Computed values

Crystal; Space group; Theory; Calculated band-gap energy [eV]
ordered Hf0.5Ti0.5As0.5P0.5; P63mc, No. 186; r²SCAN; 0.00